Simulation summary

1. La5Ga2 [Ibam]: MACE-MPA-0 (machine-learned potential) energy of formation -0.34 eV per atom
2. InB3N4 [P3m1]: r²SCAN energy of formation -0.35 eV per atom
3. BaSrAs4F16 [C2/m]: SevenNet-l3i5+D3(BJ) (machine-learned potential) energy of formation -2.63 eV per atom
4. RhPtNiAl3 [P4mm]: PBEsol energy of formation -0.90 eV per atom
5. ordered Pt3Al0.5In0.5 [Fm-3m]: SevenNet-0 (machine-learned potential) energy of formation -0.52 eV per atom
6. V2Cu5Ni [P-4m2]: LDA (remark: doubtful: it includes the strain energy of another functional's geometry) energy of formation 0.11 eV per atom
7. Mg3CdTa2Pd18 [I4mm]: r²SCAN energy of formation -0.49 eV per atom
8. TaSiTe [P4/nmm], isolated sheet, 1-layer: LDA (remark: doubtful: it includes the strain energy of another functional's geometry) energy of formation -0.39 eV per atom
9. TaSn2SSe5 [Cm], isolated sheet, 1-layer: rev-vdW-DF2 (remark: doubtful: it includes the strain energy of another functional's geometry) energy of formation -0.39 eV per atom
10. MgRh6SiAs3 [P-6m2]: PET-OMAD-S (machine-learned potential) energy of formation -0.66 eV per atom
11. Zr5Ru4Ni [P4/mmm]: LDA (remark: doubtful: it includes the strain energy of another functional's geometry) energy of formation -0.57 eV per atom
12. Li2CuSn2 [I41/amd]: rev-vdW-DF2 (remark: doubtful: it includes the strain energy of another functional's geometry) energy of formation -0.33 eV per atom
13. MoIr2 [I4_1/amd]: vdW-DF-cx (remark: doubtful: it includes the strain energy of another functional's geometry) energy of formation -0.29 eV per atom
14. tin dibromide [P6_3/m]: SG4 (remark: doubtful: it includes the strain energy of another functional's geometry) energy of formation -0.83 eV per atom [experimental value: SnBr2 (Pnma): formation enthalpy = -63.6 kcal/mol (single crystal, 298 K)]
15. Co3PdNi2 [P3m1]: SOGGA (remark: doubtful: it includes the strain energy of another functional's geometry) energy of formation 0.08 eV per atom
16. Fe4Te3SeS4 [Cm]: PET-OMat-S (machine-learned potential) energy of formation -0.25 eV per atom